gas-phase reaction Ta(OtBu)5 + HF → TaF(OtBu)4 + tBuOH | r2SCAN-D4//PBE0-D3(BJ) (remark: not checked against measurements) | heat of reaction at 298 K (ΔH, negative if exothermic): -62.4 kJ/mol
the gas-phase reaction WF6 + SiH(NH2)3 → WHF5 + SiF(NH2)3, second reactant: a molecular model of a hydride on nitride; surface modeled: silicon nitride | ωB97M-V//ωB97X-D3(BJ) (remark: not checked against measurements) | heat of reaction ΔH at 298 K: 1.3 kJ/mol | Gibbs free energy change for the reaction at 100 °C and 1 bar: -12.0 kJ/mol | Gibbs free energy change for the reaction at 200 °C and 1 bar: -15.1 kJ/mol | Gibbs free energy change for the reaction at 300 °C and 1 bar: -18.1 kJ/mol | Gibbs free energy change for the reaction at 400 °C and 1 bar: -21.1 kJ/mol